Simulation summary

We ran r2SCAN on the calcium magnesium manganese selenide Ca2MgMnSe4 (P2/m) and found that its density-of-states mass of conduction electrons is 1.1 m_0, its CB effective density of states at 300 K is 2.8e+19 per cm³, its CB1–CB2 separation within the CBM spin channel is 0.07 eV, its effective mass of a hole (m*h) is 1.3 m_0, its hole DOS effective mass is 1.9 m_0 and its 300 K effective density of valence-band states NV is 6.5e+19 per cm³. When monoclinic H6TeO6 is calculated with r2SCAN+rVV10, the density-of-states mass of conduction electrons is 0.60 m_0, the CB effective density of states at 300 K is 1.2e+19 per cm³, the gap to the next-higher conduction band is 0.82 eV, the effective mass of a hole (m*h) is 15 m_0, the hole DOS effective mass is 17 m_0 and the 300 K effective density of valence-band states NV is 1.8e+21 per cm³. When Ca3PtP2 (Pnma) is calculated with r2SCAN, the density-of-states mass of conduction electrons is 1.2 m_0, the CB effective density of states at 300 K is 3.5e+19 per cm³, the gap to the next-higher conduction band is 0.00 eV, the effective mass of a hole (m*h) is 0.50 m_0, the hole DOS effective mass is 2.1 m_0 and the 300 K effective density of valence-band states NV is 7.6e+19 per cm³. When the magnesium zirconium oxide Mg2Zr5O12 (P-1) is calculated with r2SCAN, the density-of-states mass of conduction electrons is 5.5 m_0, the CB effective density of states at 300 K is 3.2e+20 per cm³, the gap to the next-higher conduction band is 0.03 eV, the effective mass of a hole (m*h) is 4.9 m_0, the hole DOS effective mass is 8.3 m_0 and the 300 K effective density of valence-band states NV is 6e+20 per cm³. When LaMgInTe3 (Cmcm) is calculated with r2SCAN+rVV10, the density-of-states mass of conduction electrons is 1.3 m_0, the CB effective density of states at 300 K is 3.8e+19 per cm³, the gap to the next-higher conduction band is 0.00 eV, the effective mass of a hole (m*h) is 0.61 m_0, the hole DOS effective mass is 1.1 m_0 and the 300 K effective density of valence-band states NV is 2.8e+19 per cm³. When C12H14N10O (P-1) is calculated with r2SCAN+rVV10, the density-of-states mass of conduction electrons is 5.5 m_0, the CB effective density of states at 300 K is 3.2e+20 per cm³, the gap to the next-higher conduction band is 0.02 eV, the effective mass of a hole (m*h) is 20 m_0, the hole DOS effective mass is 12 m_0 and the 300 K effective density of valence-band states NV is 1e+21 per cm³. When the lithium barium technetium chloride Li2BaTcCl8 (P-1) is calculated with r2SCAN+rVV10, the density-of-states mass of conduction electrons is 13 m_0, the CB effective density of states at 300 K is 1.2e+21 per cm³, the CB1–CB2 separation within the CBM spin channel is 0.02 eV, the effective mass of a hole (m*h) is 4.3 m_0, the hole DOS effective mass is 5.1 m_0 and the 300 K effective density of valence-band states NV is 2.9e+20 per cm³. When the magnesium telluride MgTe (P6_3/mmc) is calculated with r2SCAN+rVV10, the density-of-states mass of conduction electrons is 0.54 m_0, the CB effective density of states at 300 K is 1e+19 per cm³, the gap to the next-higher conduction band is 0.58 eV, the effective mass of a hole (m*h) is 0.76 m_0, the hole DOS effective mass is 1.2 m_0 and the 300 K effective density of valence-band states NV is 3.5e+19 per cm³. When NbSeS (R3m) is calculated with r2SCAN+rVV10, the density-of-states mass of conduction electrons is 7.2 m_0, the CB effective density of states at 300 K is 4.9e+20 per cm³, the CB1–CB2 separation within the CBM spin channel is 0.10 eV, the effective mass of a hole (m*h) is 3.1 m_0, the hole DOS effective mass is 7.7 m_0 and the 300 K effective density of valence-band states NV is 5.3e+20 per cm³. When BiN2F5 (Immm) is calculated with r2SCAN+rVV10, the density-of-states mass of conduction electrons is 1.7 m_0, the CB effective density of states at 300 K is 5.5e+19 per cm³, the effective mass of a hole (m*h) is 10 m_0, the hole DOS effective mass is 27 m_0, the 300 K effective density of valence-band states NV is 3.4e+21 per cm³ and the VB1–VB2 splitting is 0.00 eV. We ran r2SCAN+rVV10 on AlCl3·6H2O (R-3c) and found that its density-of-states mass of conduction electrons is 0.45 m_0, its CB effective density of states at 300 K is 7.5e+18 per cm³, its gap to the next-higher conduction band is 2.18 eV, its effective mass of a hole (m*h) is 3.9 m_0, its hole DOS effective mass is 3.6 m_0 and its 300 K effective density of valence-band states NV is 1.7e+20 per cm³. We ran r2SCAN on the lithium platinum rhodium oxide Li3PtRh3O8 (R-3m) and found that its density-of-states mass of conduction electrons is 3.8 m_0, its CB effective density of states at 300 K is 1.9e+20 per cm³, its gap to the next-higher conduction band is 0.00 eV, its effective mass of a hole (m*h) is 5.3 m_0, its hole DOS effective mass is 10 m_0 and its 300 K effective density of valence-band states NV is 8.2e+20 per cm³.